Computed values

r2SCAN predicts that the V_Ni–S complex in Al3Ni2 [P-3m1, No. 164] (S coordinated by 7 Al) (remark: not checked against measurements; the lowest interstitial has a host atom off its site, which may take a high barrier to reach; in the undisturbed crystal it would dissolve less, bind to vacancies more strongly and perhaps move faster) has an E_b of interstitial S to the vacancy (no ZPE, E_b > 0 for attraction) of 1.41 eV and a ZPE-corrected binding energy of interstitial sulfur to the vacancy (positive for attraction) of 1.41 eV.